First-principles data

Within rev-vdW-DF2, monoclinic tungsten diphosphide [C2/m, monoclinic] (+1.6% [010] uniaxial strain) is found to have a near-Fermi-level density of states (DOS, window half-width ≈ 0.2 eV) of 0.327 states/eV per atom, a strain energy of 3.145 meV/atom and a σ_uniaxial (tensile > 0) of 4.030 GPa.

Within DFT-PBEsol, rhombohedral Th2Sn3Bi3 [R-3m, rhombohedral] (-3% [0001] uniaxial strain) (remark: doubtful) is found to have a near-Fermi-level density of states (DOS, window half-width ≈ 0.2 eV) of 0.640 states/eV per atom and a strain energy of 7.553 meV/atom.

orthorhombic Ga3Al2NSb4 [Imm2, orthorhombic] was studied in DFT-PBEsol, where its near-Fermi-level density of states (DOS, window half-width ≈ 0.2 eV) equals 0.135 states/eV per atom.

Within DFT (LDA), B2 AuCd [Pm-3m, cubic] is found to have a near-Fermi-level density of states (DOS, window half-width ≈ 0.2 eV) of 0.232 states/eV per atom and a mean Fermi speed of 15.58 10⁵ m/s.